Relaxed structures from a DFT study of interstitial N at the Si core of the Frank partial of vacancy type in SiC (P63mc)

They can include metastable forms and reference structures, such as a clean host or a free molecule. Learned potentials proposed many of the starting structures, and made any amorphous part.

The host after the guest has left (360 C and 360 Si atoms), relaxed in r2SCAN:
720
Lattice="15.9459 -19.0004 0.0069 16.0182 19.0004 0.1043 0 0 12.3107" pbc="T T T"
Si 21.267 -10.885 0.047
Si 19.469 -8.44 0.049
C 14.19 -6.487 0.049
C 21.252 -8.997 0.054
Si 24.797 -8.036 0.07
C 19.469 -6.556 0.068
Si 15.975 -5.931 0.065
Si 21.222 -5.88 0.07
C 16.019 -4.061 0.098
C 21.222 -4.024 0.083
C 10.704 -3.707 0.067
Si 17.781 -3.442 0.101
Si 12.543 -3.335 0.1
C 17.856 -1.568 0.133
Si 16.119 -0.935 0.149
Si 21.282 -0.939 0.095
C 8.991 2.867 0.121
C 19.49 3.419 0.137
Si 21.253 3.982 0.126
Si 16.033 4.057 0.144
C 10.692 5.608 0.116
Si 7.122 5.748 0.068
C 21.281 5.843 0.102
C 16.013 5.931 0.118
Si 12.46 6.379 0.117
Si 17.775 6.57 0.109
C 7.13 7.655 0.067
C 12.47 8.258 0.098
C 17.771 8.463 0.089
Si 10.661 8.687 0.09
Si 15.993 9.08 0.091
C 10.662 10.57 0.073
C 12.685 -1.51 0.18
Si 10.976 -0.869 0.231
C 16.119 0.931 0.18
C 21.193 0.897 0.201
Si 19.491 1.547 0.173
Si 14.384 1.552 0.2
C 14.294 3.412 0.157
Si 10.735 3.748 0.152
C 11.041 0.92 0.29
Si 9.221 1.026 0.398
Si 6.356 0.231 1.228
C 7.995 -3.318 1.41
Si 4.457 -2.306 1.427
C 4.495 -0.357 1.355
Si 0.8 0.329 1.443
C 16.796 -16.747 1.483
C 18.626 -14.198 1.526
C 13.263 -14.005 1.514
Si 15.053 -13.469 1.522
C 15.054 -11.557 1.547
C 9.733 -11.1 1.523
Si 13.294 -10.815 1.54
C 7.945 -8.39 1.504
Si 11.513 -8.146 1.541
C 6.163 -5.676 1.482
Si 7.968 -5.225 1.466
C 2.628 -2.901 1.457
C 23.88 0.735 1.458
C 6.353 2.286 1.484
Si 2.674 2.881 1.478
Si 20.413 -13.517 1.552
C 20.405 -11.588 1.577
Si 18.611 -10.997 1.565
C 18.596 -9.099 1.582
C 13.267 -8.925 1.556
C 23.925 -8.745 1.604
Si 16.827 -8.457 1.577
Si 22.12 -8.302 1.597
C 16.836 -6.569 1.601
C 22.118 -6.43 1.609
C 11.515 -6.264 1.558
Si 18.601 -5.943 1.61
Si 13.334 -5.831 1.591
Si 23.869 -5.688 1.603
C 18.631 -4.07 1.635
C 13.39 -3.983 1.634
C 23.839 -3.852 1.599
Si 15.173 -3.419 1.643
Si 20.38 -3.419 1.634
Si 9.813 -3.01 1.609
Si 25.465 -2.857 1.599
C 29.108 -2.921 1.592
Si 23.902 -1.082 1.555
C 30.908 -0.297 1.57
C 27.436 2.614 1.578
Si 29.237 3.07 1.589
Si 8.041 3.31 1.634
Si 23.913 3.753 1.579
C 8.033 5.221 1.62
C 23.945 5.615 1.598
Si 25.761 6.003 1.61
Si 9.78 6.101 1.647
Si 20.423 6.499 1.638
C 9.8 7.985 1.63
Si 7.984 8.376 1.608
C 15.124 8.426 1.634
C 20.421 8.384 1.621
Si 23.997 8.719 1.612
Si 13.33 8.947 1.633
Si 18.659 9.075 1.625
C 13.318 10.849 1.615
C 18.643 10.974 1.61
Si 11.509 11.311 1.609
Si 22.202 11.412 1.605
Si 16.859 11.635 1.61
C 11.491 13.232 1.598
C 16.841 13.558 1.595
Si 13.216 14.099 1.596
Si 18.638 14.174 1.586
Si 14.975 16.763 1.577
C 15.268 -1.554 1.687
C 20.464 -1.555 1.665
Si 13.542 -0.915 1.717
Si 18.711 -0.944 1.678
Si 27.269 0.645 1.709
C 13.565 0.927 1.749
C 18.694 0.922 1.729
Si 22.14 1.442 1.702
Si 16.956 1.56 1.72
C 11.68 3.323 1.703
C 22.125 3.304 1.65
C 16.899 3.437 1.685
Si 13.411 3.992 1.692
Si 18.647 4.051 1.675
C 13.374 5.844 1.66
C 18.646 5.927 1.65
Si 15.128 6.539 1.654
C 9.946 -1.178 1.799
Si 11.826 1.508 1.804
C 8.762 -0.068 2.047
C 7.281 -0.56 2.615
Si 25.085 1.191 2.773
Si 7.178 -2.511 2.905
Si 3.572 0.307 2.929
C 14.071 -16.676 3.025
Si 15.894 -16.088 3.03
Si 8.846 -7.851 3.043
C 8.829 -5.951 3.022
Si 5.311 -4.949 3.014
C 5.344 -3.004 2.976
C 1.727 -0.322 2.972
C 3.594 2.239 3.009
Si 5.41 2.909 3.032
C 15.929 -14.163 3.057
Si 17.725 -13.552 3.07
Si 12.407 -13.276 3.056
C 17.724 -11.634 3.098
C 12.395 -11.37 3.076
Si 15.95 -10.963 3.093
Si 21.267 -10.885 3.123
Si 10.641 -10.568 3.065
C 15.936 -9.07 3.112
C 21.252 -8.996 3.129
C 10.6 -8.677 3.074
Si 14.177 -8.364 3.103
Si 19.47 -8.439 3.127
Si 24.798 -8.034 3.141
C 19.471 -6.554 3.146
C 14.19 -6.487 3.127
C 24.797 -6.16 3.139
Si 15.975 -5.931 3.144
Si 10.657 -5.571 3.096
Si 26.512 -5.236 3.134
C 10.704 -3.707 3.145
C 26.477 -3.282 3.125
Si 28.179 -2.312 3.135
C 28.185 -0.255 3.149
Si 30.018 0.365 3.128
C 24.777 3.028 3.086
Si 26.603 3.384 3.133
C 5.389 4.872 3.083
Si 7.122 5.748 3.146
Si 23.088 6.312 3.139
C 7.13 7.656 3.144
C 23.082 8.192 3.148
C 10.663 10.571 3.147
C 21.305 10.842 3.146
Si 14.175 11.559 3.15
Si 19.54 11.584 3.145
C 14.147 13.501 3.136
C 19.527 13.506 3.128
Si 15.929 14.192 3.132
C 15.905 16.121 3.116
Si 17.731 16.753 3.1
Si 21.225 -5.878 3.151
C 16.02 -4.061 3.177
C 21.23 -4.02 3.17
Si 17.783 -3.442 3.18
Si 22.965 -3.355 3.161
Si 12.542 -3.336 3.177
C 17.859 -1.569 3.215
C 23.072 -1.503 3.173
Si 16.122 -0.937 3.228
Si 21.325 -0.942 3.225
C 8.99 2.867 3.198
C 14.296 3.411 3.234
C 19.513 3.412 3.211
Si 10.735 3.749 3.23
Si 21.278 3.957 3.194
Si 16.035 4.057 3.22
C 26.627 5.28 3.153
C 10.692 5.608 3.193
C 21.291 5.826 3.169
C 16.013 5.931 3.195
Si 12.46 6.379 3.194
Si 17.775 6.569 3.185
C 12.469 8.259 3.175
C 17.77 8.462 3.166
Si 10.661 8.687 3.167
Si 21.327 8.949 3.155
Si 15.993 9.08 3.168
C 15.975 10.984 3.152
C 12.684 -1.511 3.257
Si 10.975 -0.869 3.309
C 16.123 0.928 3.257
C 21.364 0.9 3.301
Si 19.582 1.543 3.259
Si 14.388 1.551 3.277
C 11.04 0.919 3.367
Si 9.22 1.026 3.475
Si 6.356 0.231 4.306
C 4.495 -0.357 4.434
Si 7.967 -5.225 4.544
C 7.995 -3.318 4.488
C 2.628 -2.901 4.536
Si 4.457 -2.305 4.505
Si 0.81 0.327 4.53
C 25.351 0.385 4.475
C 16.799 -16.748 4.564
C 18.627 -14.198 4.605
C 13.248 -14.03 4.59
Si 15.045 -13.482 4.6
Si 20.413 -13.517 4.63
C 15.048 -11.565 4.625
C 9.735 -11.098 4.603
Si 18.612 -10.996 4.644
Si 13.292 -10.816 4.621
C 13.266 -8.926 4.636
C 7.945 -8.39 4.581
Si 11.513 -8.146 4.619
C 11.515 -6.265 4.636
C 6.162 -5.676 4.559
Si 24.214 -1.123 4.62
Si 27.264 0.505 4.643
C 6.353 2.286 4.562
Si 2.675 2.881 4.558
Si 23.921 3.757 4.637
C 20.406 -11.588 4.655
C 18.597 -9.098 4.661
C 23.926 -8.745 4.68
Si 16.828 -8.457 4.657
Si 22.117 -8.31 4.675
C 16.838 -6.569 4.68
C 22.113 -6.445 4.687
Si 18.603 -5.941 4.689
Si 13.334 -5.832 4.669
Si 23.863 -5.726 4.687
C 18.633 -4.069 4.714
C 13.39 -3.983 4.712
C 23.839 -3.916 4.688
Si 15.173 -3.419 4.721
Si 20.381 -3.413 4.715
Si 9.812 -3.011 4.687
Si 25.482 -2.98 4.681
C 29.117 -2.929 4.673
C 30.933 -0.299 4.661
C 27.397 2.523 4.663
Si 29.214 3.033 4.673
Si 8.04 3.31 4.711
C 22.123 3.338 4.742
Si 18.654 4.048 4.747
C 8.033 5.22 4.697
C 23.952 5.618 4.659
C 13.374 5.844 4.736
C 18.649 5.925 4.723
Si 25.765 6.007 4.69
Si 9.78 6.1 4.724
Si 15.128 6.539 4.73
Si 20.426 6.494 4.706
C 9.8 7.985 4.708
Si 7.985 8.376 4.685
C 15.124 8.426 4.711
C 20.423 8.38 4.694
Si 23.998 8.719 4.688
Si 13.33 8.947 4.71
Si 18.66 9.073 4.7
C 13.318 10.849 4.692
C 18.643 10.973 4.687
Si 11.508 11.31 4.682
Si 22.202 11.413 4.682
Si 16.859 11.634 4.688
C 11.49 13.234 4.669
C 16.841 13.557 4.673
Si 13.218 14.095 4.674
Si 18.638 14.174 4.664
Si 14.983 16.761 4.659
C 15.267 -1.555 4.764
C 20.462 -1.551 4.755
Si 13.542 -0.915 4.793
Si 18.715 -0.943 4.758
C 13.564 0.927 4.824
C 18.719 0.924 4.789
Si 16.97 1.561 4.784
C 11.68 3.323 4.78
C 16.904 3.437 4.758
Si 13.411 3.992 4.767
C 9.945 -1.178 4.877
Si 11.825 1.508 4.88
Si 22.212 1.492 4.92
C 8.761 -0.068 5.125
C 7.281 -0.561 5.693
Si 24.505 1.252 5.909
Si 7.178 -2.511 5.983
Si 3.573 0.306 6.01
C 14.058 -16.689 6.106
Si 15.887 -16.095 6.108
C 15.923 -14.17 6.135
Si 17.721 -13.555 6.147
Si 12.391 -13.295 6.132
Si 10.64 -10.569 6.144
Si 8.846 -7.851 6.12
C 8.829 -5.951 6.1
Si 5.311 -4.949 6.091
C 5.344 -3.004 6.054
C 1.73 -0.323 6.057
C 3.594 2.238 6.088
Si 5.41 2.909 6.11
C 17.721 -11.637 6.175
C 12.388 -11.382 6.153
Si 15.946 -10.968 6.17
Si 21.267 -10.887 6.202
C 15.935 -9.073 6.189
C 21.252 -9 6.209
C 10.6 -8.678 6.152
Si 14.177 -8.364 6.182
Si 19.472 -8.437 6.205
Si 24.8 -8.044 6.224
C 19.476 -6.55 6.224
C 14.19 -6.487 6.206
C 24.801 -6.177 6.223
Si 15.975 -5.931 6.222
Si 21.231 -5.872 6.228
Si 10.656 -5.572 6.174
Si 26.518 -5.261 6.221
C 21.244 -4.006 6.244
C 10.703 -3.708 6.222
Si 22.985 -3.327 6.218
C 26.489 -3.329 6.218
Si 28.165 -2.333 6.21
C 23.147 -1.429 6.195
C 28.099 -0.273 6.194
Si 29.987 0.358 6.195
C 24.722 3.072 6.173
Si 26.562 3.321 6.205
C 5.389 4.872 6.162
C 26.612 5.245 6.224
Si 7.122 5.747 6.224
C 21.286 5.839 6.247
Si 23.086 6.312 6.209
C 7.13 7.654 6.222
C 23.083 8.192 6.223
C 17.771 8.462 6.242
Si 10.664 8.685 6.244
Si 21.326 8.949 6.229
Si 15.994 9.08 6.245
C 10.666 10.567 6.225
C 21.305 10.842 6.222
C 15.975 10.983 6.23
Si 14.175 11.557 6.228
Si 19.539 11.584 6.223
C 14.146 13.498 6.216
C 19.527 13.506 6.206
Si 15.929 14.19 6.211
C 15.906 16.119 6.199
Si 17.731 16.752 6.18
C 16.02 -4.061 6.254
Si 17.782 -3.441 6.257
Si 12.541 -3.336 6.255
C 17.856 -1.567 6.29
C 12.683 -1.511 6.333
Si 16.12 -0.936 6.302
Si 21.349 -0.923 6.289
C 16.126 0.93 6.323
Si 19.547 1.546 6.345
Si 14.389 1.551 6.348
C 8.99 2.867 6.276
C 14.296 3.411 6.309
C 19.503 3.416 6.29
Si 10.735 3.749 6.307
Si 21.265 3.977 6.274
Si 16.035 4.057 6.294
C 10.692 5.608 6.271
C 16.014 5.931 6.27
Si 12.461 6.378 6.272
Si 17.775 6.569 6.259
C 12.472 8.257 6.253
Si 10.974 -0.869 6.385
C 11.039 0.92 6.444
C 21.284 0.909 6.412
Si 9.22 1.026 6.553
Si 6.356 0.23 7.385
C 4.495 -0.357 7.513
C 25.26 0.449 7.541
C 16.791 -16.752 7.641
C 6.162 -5.677 7.637
Si 7.967 -5.226 7.621
C 7.995 -3.319 7.566
C 2.627 -2.902 7.616
Si 4.457 -2.306 7.584
Si 0.795 0.325 7.606
C 6.354 2.286 7.64
Si 2.671 2.878 7.635
C 18.624 -14.201 7.682
C 13.239 -14.038 7.668
Si 15.037 -13.488 7.678
Si 20.412 -13.519 7.708
C 15.045 -11.57 7.703
C 20.404 -11.59 7.732
C 9.734 -11.102 7.678
Si 18.61 -10.998 7.721
Si 13.288 -10.822 7.697
C 18.597 -9.098 7.737
C 13.265 -8.93 7.713
Si 16.828 -8.458 7.734
C 7.944 -8.391 7.658
Si 11.512 -8.147 7.697
C 11.515 -6.265 7.713
Si 13.333 -5.832 7.746
Si 24.215 -1.111 7.707
C 30.899 -0.304 7.736
Si 27.189 0.529 7.69
C 27.374 2.517 7.741
Si 23.886 3.784 7.726
C 23.94 5.634 7.743
Si 18.637 14.173 7.742
Si 14.971 16.757 7.737
C 23.925 -8.751 7.759
Si 22.118 -8.31 7.752
C 16.838 -6.569 7.757
C 22.114 -6.443 7.764
Si 18.603 -5.94 7.765
Si 23.863 -5.719 7.759
C 18.635 -4.068 7.789
C 13.389 -3.983 7.789
C 23.837 -3.899 7.757
Si 15.171 -3.418 7.797
Si 20.384 -3.411 7.788
Si 9.813 -3.011 7.765
Si 25.487 -2.978 7.758
C 29.107 -2.93 7.754
C 15.263 -1.554 7.838
C 20.473 -1.551 7.817
Si 18.715 -0.942 7.828
Si 29.195 3.026 7.75
Si 8.041 3.31 7.789
C 16.895 3.439 7.835
C 22.096 3.352 7.824
Si 13.411 3.992 7.844
Si 18.642 4.054 7.823
C 8.034 5.22 7.775
C 13.375 5.843 7.814
C 18.644 5.93 7.8
Si 25.76 5.998 7.764
Si 9.781 6.1 7.802
Si 15.129 6.538 7.807
Si 20.419 6.506 7.783
C 9.801 7.984 7.786
Si 7.985 8.373 7.764
C 15.126 8.425 7.788
C 20.42 8.388 7.771
Si 23.997 8.718 7.764
Si 13.332 8.945 7.788
Si 18.658 9.076 7.777
C 13.32 10.846 7.771
C 18.642 10.975 7.765
Si 11.511 11.303 7.764
Si 22.202 11.412 7.759
Si 16.858 11.635 7.766
C 11.494 13.219 7.755
C 16.839 13.557 7.752
Si 13.215 14.093 7.755
Si 13.539 -0.914 7.869
C 13.563 0.928 7.897
C 18.683 0.924 7.868
Si 16.95 1.562 7.862
C 11.68 3.324 7.857
C 9.946 -1.178 7.955
Si 11.825 1.509 7.955
Si 22.158 1.507 8.001
C 8.762 -0.068 8.203
C 7.282 -0.561 8.771
Si 24.461 1.262 9.024
C 5.345 -3.005 9.132
Si 7.179 -2.511 9.061
C 1.718 -0.324 9.133
Si 3.568 0.305 9.086
C 14.045 -16.69 9.182
Si 15.879 -16.097 9.184
C 15.918 -14.172 9.212
Si 17.718 -13.556 9.224
Si 12.385 -13.299 9.21
C 12.386 -11.385 9.231
Si 15.944 -10.97 9.247
Si 10.639 -10.57 9.22
C 10.599 -8.679 9.229
Si 8.845 -7.852 9.198
C 8.829 -5.952 9.177
Si 5.311 -4.949 9.169
C 3.592 2.237 9.164
Si 5.409 2.908 9.188
C 5.389 4.871 9.239
C 17.719 -11.638 9.252
Si 21.267 -10.887 9.279
C 15.934 -9.075 9.265
C 21.251 -9 9.286
Si 14.176 -8.366 9.258
Si 19.472 -8.438 9.282
Si 24.8 -8.045 9.299
C 19.474 -6.551 9.301
C 14.19 -6.488 9.282
C 24.799 -6.178 9.295
Si 15.974 -5.931 9.298
Si 21.229 -5.874 9.304
Si 10.656 -5.572 9.252
Si 26.515 -5.264 9.3
C 16.018 -4.061 9.33
C 21.24 -4.009 9.319
C 10.703 -3.708 9.3
Si 17.779 -3.442 9.331
Si 12.542 -3.335 9.332
Si 22.978 -3.328 9.291
C 26.481 -3.333 9.298
Si 28.146 -2.326 9.288
C 23.131 -1.428 9.266
C 28.036 -0.266 9.266
Si 29.952 0.359 9.271
C 24.698 3.082 9.254
Si 26.545 3.319 9.283
Si 21.239 3.999 9.35
C 26.604 5.243 9.302
C 10.693 5.607 9.349
Si 7.122 5.747 9.302
C 16.013 5.932 9.349
C 21.276 5.855 9.323
Si 23.077 6.327 9.29
Si 12.462 6.378 9.35
Si 17.774 6.571 9.339
C 7.13 7.654 9.301
C 23.08 8.201 9.301
C 12.472 8.256 9.331
C 17.771 8.463 9.321
Si 10.664 8.684 9.323
Si 21.324 8.952 9.309
Si 15.994 9.08 9.324
C 10.666 10.566 9.306
C 21.304 10.844 9.301
C 15.974 10.984 9.308
Si 14.173 11.558 9.308
Si 19.538 11.585 9.301
C 14.143 13.501 9.297
C 19.527 13.506 9.284
Si 15.926 14.191 9.29
C 15.899 16.121 9.277
Si 17.726 16.751 9.258
C 17.848 -1.569 9.357
C 12.685 -1.51 9.412
Si 16.114 -0.935 9.376
Si 21.331 -0.925 9.36
C 16.11 0.931 9.402
Si 19.507 1.55 9.415
Si 14.38 1.552 9.426
C 8.991 2.867 9.353
C 14.293 3.412 9.387
C 19.485 3.422 9.366
Si 10.736 3.748 9.385
Si 16.032 4.058 9.373
Si 10.975 -0.868 9.464
C 11.042 0.92 9.522
C 21.233 0.907 9.475
Si 9.221 1.026 9.631
Si 6.356 0.23 10.461
C 7.995 -3.319 10.644
C 4.495 -0.358 10.589
C 16.79 -16.751 10.716
C 13.236 -14.037 10.746
C 7.944 -8.391 10.737
C 6.163 -5.677 10.715
Si 7.967 -5.226 10.699
C 2.627 -2.902 10.691
Si 4.456 -2.306 10.66
Si 0.787 0.327 10.682
C 25.211 0.443 10.679
C 6.353 2.285 10.717
Si 2.671 2.878 10.711
C 18.624 -14.2 10.759
Si 15.036 -13.487 10.755
Si 20.412 -13.518 10.785
C 15.044 -11.569 10.781
C 20.405 -11.589 10.81
C 9.734 -11.099 10.756
Si 18.611 -10.998 10.797
Si 13.288 -10.821 10.774
C 18.596 -9.099 10.814
C 13.265 -8.929 10.789
C 23.925 -8.747 10.838
Si 16.827 -8.458 10.809
Si 22.117 -8.311 10.829
Si 11.512 -8.147 10.774
C 16.836 -6.57 10.833
C 22.111 -6.446 10.841
C 11.515 -6.265 10.791
Si 18.6 -5.944 10.842
Si 13.334 -5.831 10.823
Si 23.861 -5.726 10.831
C 23.833 -3.914 10.824
Si 9.813 -3.01 10.842
Si 25.473 -2.976 10.834
C 29.095 -2.916 10.835
Si 24.177 -1.128 10.793
C 30.877 -0.3 10.813
Si 27.15 0.539 10.8
C 27.365 2.518 10.816
Si 29.19 3.026 10.827
Si 23.872 3.808 10.798
C 23.934 5.65 10.819
Si 25.758 6.003 10.842
Si 7.985 8.375 10.842
Si 23.996 8.718 10.845
C 13.317 10.849 10.849
C 18.642 10.975 10.843
Si 11.508 11.309 10.846
Si 22.202 11.412 10.838
Si 16.858 11.635 10.844
C 11.487 13.231 10.84
C 16.84 13.557 10.829
Si 13.21 14.1 10.835
Si 18.638 14.173 10.819
Si 14.963 16.761 10.816
C 18.626 -4.072 10.865
C 13.39 -3.982 10.867
Si 15.173 -3.418 10.875
Si 20.372 -3.419 10.859
C 15.267 -1.553 10.918
C 20.436 -1.561 10.873
Si 13.542 -0.914 10.948
Si 18.693 -0.941 10.897
C 18.657 0.925 10.941
Si 16.934 1.563 10.94
Si 8.041 3.309 10.867
C 11.68 3.323 10.936
C 16.891 3.44 10.916
C 22.074 3.382 10.885
Si 13.411 3.992 10.924
Si 18.639 4.056 10.906
C 8.034 5.22 10.853
C 13.375 5.844 10.893
C 18.644 5.931 10.881
Si 9.781 6.1 10.88
Si 15.129 6.539 10.886
Si 20.42 6.504 10.869
C 9.801 7.984 10.864
C 15.125 8.426 10.867
C 20.421 8.387 10.853
Si 13.33 8.947 10.866
Si 18.658 9.076 10.857
C 9.946 -1.178 11.032
C 13.565 0.928 10.98
Si 11.826 1.509 11.036
Si 22.081 1.535 11.022
C 8.762 -0.068 11.28
C 7.282 -0.56 11.848
Si 24.25 1.333 12.015
Si 7.179 -2.511 12.138
Si 5.312 -4.949 12.247
C 5.345 -3.004 12.209
C 1.722 -0.323 12.204
Si 3.57 0.306 12.161
C 3.593 2.238 12.241
C 14.058 -16.678 12.256
Si 15.888 -16.092 12.259
C 15.924 -14.167 12.289
Si 17.722 -13.554 12.3
Si 12.39 -13.291 12.289
C 17.722 -11.636 12.329
C 12.388 -11.379 12.31
Si 15.948 -10.965 12.322
Si 10.639 -10.569 12.298
C 15.935 -9.072 12.341
C 10.6 -8.678 12.307
Si 14.177 -8.364 12.334
Si 8.846 -7.851 12.276
C 8.829 -5.951 12.255
Si 10.657 -5.572 12.329
Si 22.953 -3.358 12.349
C 23.037 -1.507 12.289
Si 5.41 2.908 12.264
C 24.706 3.095 12.305
Si 26.553 3.331 12.349
C 5.389 4.872 12.316
C 15.902 16.121 12.35
Si 17.728 16.752 12.333
C 24.795 -6.163 12.378
Si 26.506 -5.243 12.385
C 26.462 -3.297 12.385
Si 28.136 -2.308 12.376
C 28.001 -0.235 12.378
Si 29.952 0.375 12.361
C 26.607 5.25 12.38
Si 23.082 6.315 12.379
C 23.081 8.194 12.384
Si 21.325 8.95 12.39
C 21.305 10.842 12.379
C 15.974 10.984 12.386
Si 14.174 11.559 12.384
Si 19.539 11.584 12.379
C 14.145 13.502 12.371
C 19.528 13.505 12.361
Si 15.928 14.192 12.365
